Calculated properties

## MnP-type SnPd
r²SCAN results
E$_{f}$: -0.51 eV per atom

## δ′-Ti$_{2}$N (I4$_{1}$/amd)
r²SCAN results
K$_{0}$: 193 GPa

## Ta$_{3}$TiCu$_{3}$O$_{11}$ (R$\bar{3}$c), temperature: 300
Boltzmann equation in r2SCAN+U results
average lattice thermal conductivity at 300 K (r2SCAN+U): 1.72 W m-1 K-1
lowest directional κ$_{L}$ at 300 K (r2SCAN+U, phonon BTE): 1.61 W m-1 K-1
κ$_{L}$,max/κ$_{L}$,min at 300 K from the r²SCAN+U phonon BTE: 1.20
mean relative phonon linewidth at 300 K (r2SCAN+U): 6.3 %
wave-like tunneling fraction of the lattice thermal conductivity at 300 K from the Boltzmann transport equation with r2SCAN+U: 44.49 %

## Mg3Cd5Sb8 (P1), (100) surface
r2SCAN+rVV10 results
surface energy γ: 0.58 J/m²

## Zr3AlC3 (P63/mmc)
GGA-PBEsol results
cell volume per atom: 13.8 Å3/atom

## FeMnB$_{6}$ (P$\bar{6}$m2)
r²SCAN results
remark: the magnetic order is undecided
net magnetic moment μ: 0.19 μ_B/atom

## Mg$_{2}$Ca (I4/mmm)
r²SCAN results
calculated electronic band gap: 0.00 eV

## Rb$_{3}$NaEr$_{2}$IO$_{3}$F$_{9}$ (R3m), gap: G0W0
the Bethe-Salpeter equation (on r2SCAN's bands, from G0W0's gap) results
remark: 4f levels left out
calculated energy of the lowest optically active exciton (with E$_{g}$ from G0W0): 6.05 eV

## In$_{3}$Ac (Pm$\bar{3}$m)
GGA-PBEsol results
G: 27 GPa
modulus of elasticity in tension: 69 GPa

## HfTm$_{4}$N$_{5}$ (I4/m)
r²SCAN results
cell volume per atom: 13.1 Å3/atom

## In$_{2}$Rb$_{2}$Sb$_{2}$I (I4/mmm)
GGA-PBEsol results
calculated electronic band gap: 0.00 eV

## rutile HfO$_{2}$, wavelength: 213, thickness: 1200, diameter: 40, bias: 3, gap: HSE06, bands: semilocal
HSE06, with r2SCAN's spin-orbit correction results
calculated photodiode E$_{g}$: 5.62 eV

## Ba3La2ZnPb3 (P63/mcm)
r²SCAN results
K$_{0}$: 32 GPa

## RuMoTiTe (P4/nmm)
r²SCAN results
net magnetic moment μ: 0.00 μ_B/atom

## Mg$_{2}$GeSe$_{4}$ (I$\bar{4}$2m)
r2SCAN+rVV10 results
density: 3.83 g/cm³
decomposition energy ΔE$_{d}$ (compound minus competing phases): 58 meV atom⁻¹
cohesive energy: 3.58 eV per atom

## MnZnSe$_{2}$ (I$\bar{4}$2d), temperature: 300
Boltzmann equation in the hybrid HSE06 results
remark: without scattering by spins
HSE06 lattice thermal conductivity κ$_{lat}$ at 300 K, averaged over x, y and z: 11.6 W m-1 K-1
lattice thermal conductivity along the least conductive direction at 300 K (BTE, HSE06): 11.57 W m-1 K-1
anisotropy factor κ$_{lat}$(max)/κ$_{lat}$(min) at T = 300 K from the BTE with the HSE06 hybrid functional: 1.01

## Cd$_{2}$CuTlSb$_{2}$Se$_{2}$S$_{4}$ (I$\bar{4}$)
r²SCAN results
K$_{0}$: 28 GPa

## rock-salt LaO (Fm$\bar{3}$m)
r²SCAN results
cell volume per atom: 17.1 Å3/atom

## Nb$_{3}$TaNi$_{4}$Sb$_{4}$O$_{24}$ (P2), gap: HSE06, wavelength: 193, period: 100, width: 30, height: 150
r2SCAN+U with the gap of HSE06, with independent particles results
film refractive index at 193 nm: 2.20
extinction coefficient k of the film at 193 nm: 1.15

## Rh$_{2}$GaFeO$_{6}$ (R3)
r2SCAN+U with independent particles and r2SCAN+U's gap, where absorption reaches 1 per μm results
remark: by direct transitions alone, 0.04 eV above the indirect gap
optical absorption edge taken at α = 1 μm⁻¹: 1.60 eV

## Ba2PbTiO6 (P4mm), (211) surface
r²SCAN results
remark: may be polar
surface energy γ: 1.15 J/m²

## Th3P4-type La$_{3}$Se$_{4}$
r²SCAN results
G: 23 GPa
modulus of elasticity in tension: 62 GPa

## InNi$_{2}$Cd$_{3}$O$_{6}$ (C2/m)
r²SCAN results
K$_{0}$: 163 GPa

## Rh2WO6 (P42/mnm)
r2SCAN+U with the gap of HSE06, with independent particles results
extinction coefficient k of the film at 365 nm: 1.77
film refractive index at 365 nm: 3.40

## Mo$_{5}$Si$_{2}$N$_{4}$Te$_{6}$S$_{2}$ (P3)
r2SCAN with the gap of HSE06, with independent particles results
largest principal refractive index at 1550 nm: 3.64

## Si$_{41}$C$_{39}$ (P$\bar{4}$)
r²SCAN results
G: 195 GPa
modulus of elasticity in tension: 452 GPa

## AgTiS2 (P63/mmc)
r²SCAN results
cell volume per atom: 19.2 Å3/atom

## TiO$_{2}$-OI
r2SCAN with the gap of HSE06, with independent particles results
extinction coefficient k of the film at 532 nm: 0.00
film refractive index at 532 nm: 2.61

## GaInNi$_{3}$Ge (P$\bar{6}$m2), spin-orbit: if heavy
r²SCAN results
minimum eigenvalue of the electron-phonon resistivity tensor ρ$_{e}$-ph at 300 K: 5.84 uOhm cm
ratio of the largest to the smallest principal resistivity: 5.11
Ziman resistivity ρ$_{e}$-ph at T = 77 K (r²SCAN plus SOC correction, if any): 1.99 uOhm cm
d ln ρ$_{e}$-ph/dT at T = 300 K (r2SCAN, SOC-corrected where applicable): 0.362 % per K
Drude relaxation time at 300 K (r2SCAN, with any spin-orbit correction): 15.1 fs
r2SCAN plasma energy including any spin-orbit correction: 5.07 eV

## NbTaAl$_{2}$Na$_{4}$O$_{10}$ (Pm), (110) face
r²SCAN results
surface energy γ: 1.32 J/m²

## 2H-CuAlO2 (P63/mmc)
HSE results
calculated electronic band gap: 3.53 eV

## Ru$_{2}$ZrTh (Fm$\bar{3}$m)
GGA-PBEsol results
cell volume per atom: 19.1 Å3/atom